Calculated properties

* an NbOI2-type monolayer of NbOCl2, at +4% biaxial strain, relaxed from a polar start: LDA (remark: the same calculation in r2SCAN+rVV10 missed its lab check) polar displacement of the metals along the metal-oxygen chain axis 0.196 Å